Calculated properties

formula	symmetry	case	method	DOS near EF (about ±0.4 eV) [states/eV per atom]
orthorhombic AgCuIn4	Cccm	neutral silver on the copper site, 36 atoms per supercell	DFT-PBEsol	0.348
HfAu2In	Fm-3m	Pb substituting for In, 1 in 8	DFT (r2SCAN)	0.322
tetragonal V4Cr3Ir	P4/mmm	zirconium-for-vanadium substitution, 1 out of 16	r2SCAN+SOC	0.601
HfSTe	-	bromine-for-sulfur substitution in a sheet, doped with 25% bromine	DFT-PBEsol	0.333